Simulation summary

When the (110) facet of VSnS₄ (Imma) (7.4 Å slab) is calculated with r2SCAN meta-GGA (remark: doubtful), the spin polarization near the Fermi level is 21.84 %.

When Pd4AuCu (P4/mmm) is calculated with HSEsol, the DOS within ~0.2 eV of E_F is 0.589 states/eV per atom.

When a neutral Al vacancy (next to 8 Al, 1 Mo and 3 Ta) in TaMoCuAl8 (Cm) (33-atom cell) is calculated with r2SCAN meta-GGA, the DOS within ~0.4 eV of E_F is 0.297 states/eV per atom.

When the point defect Au(Co) (10-fold site) in NiCo₂Ge₂ (Pmma) (substituted fraction x = 1/12) is calculated with DFT (PBEsol), the DOS within ~0.4 eV of E_F is 0.697 states/eV per atom, the spin polarization near the Fermi level is -2.16 % and the largest on-site spin moment is 0.100 μB.

When the neutral point defect v(V) in Ta₂V₃Co (R3̄m) (supercell of 24 atoms) is calculated with DFT (PBEsol), the DOS within ~0.4 eV of E_F is 1.114 states/eV per atom.

When a neutral Cu vacancy in TiIrCuAl (F-43m) (32-atom cell) is calculated with r2SCAN meta-GGA, the DOS within ~0.4 eV of E_F is 0.651 states/eV per atom.

We ran SevenNet-l3i5 (machine-learned potential) on the point defect Bi(Ag) (site 2 of 2) in Ag₃PSe₄ (Pmn2₁) (substituted fraction x = 1/12) and found that its substitution energy is 0.0 eV.

We ran HSE12 on the (112̄0) facet of RbCaCO₃F (P6̄m2) (12.8 Å slab) and found that its calculated electronic band gap is 5.9 eV.

We ran r2SCAN+D3(BJ) on the point defect P(N) (next to 4 Hf and 2 Zr) in Hf₂Zr₂NbN₅ (I4mm) (substituted fraction x = 1/25) and found that its DOS within ~0.4 eV of E_F is 0.302 states/eV per atom.

We ran DFT-LDA on the (101̄0) facet of Y₃RhIn₂Al₃ (P6̄2m) (12.3 Å slab) and found that its DOS within ~0.2 eV of E_F is 0.817 states/eV per atom.

We ran DFT (PBEsol) on W substituting for Mo (next to 3 Mo, 1 Ti and 12 V) in TiV8Mo3 (P3m1) (1 in 9) and found that its substitution energy is -0.1 eV.

We ran HSE06 hybrid DFT on Fe₃AlInSi₃ (P1̄) and found that its alloy formation enthalpy from the P1̄ parent compounds Fe₃Al₂Si₃ and Fe₃In₂Si₃ is -14.16 meV per atom.